First-principles data

When a pyrite-type CdS2(001) slab (t_film = 15.7 Å) is calculated with PBE+rVV10L, the VBM depth below vacuum is 4.97 eV.
When a monoclinic In2SnSiO7(010) slab (Cm) (t_film = 8.9 Å) is calculated with SevenNet-0 (machine-learned potential), the γ_surf is 0.90 J/m2.
We ran HSE06@PBE on a sheet of 1T-SnSe2 (P-3m1) (1 layer) and found that its VBM depth below vacuum is 6.39 eV.
We ran GFN1-xTB (tight binding) on Si2SnGe (P-4m2) and found that its atomic volume is 24.9 Å3/atom.
We ran MS2 on Ti5NiBPbSi (Pm) (remark: doubtful: it includes the strain energy of another functional's geometry) and found that its formation energy from the elements is -0.36 eV atom⁻¹.
When an isolated sheet of tetragonal Fe2SeTe (P4/nmm) (2 layers thick) is calculated with PBE+D3(BJ), the net magnetization is 0.94 Bohr magnetons per atom.
When a (11-20)-oriented surface of hexagonal vanadium(III) nitride (VN) (P63/mmc) (t_film = 4.1 Å) is calculated with DFT (PBE), the γ_surf is 2.80 J/m2.
We ran HSE06 hybrid DFT on a (001)-oriented surface of cubic silicon(IV) sulfide (SiS2) (Pa-3) (t_film = 5.7 Å) (remark: doubtful: the cells may differ in a second way, such as a distortion that only some of them made, so their differences needn't come from the stated change) and found that its computed bandgap is 1.93 eV.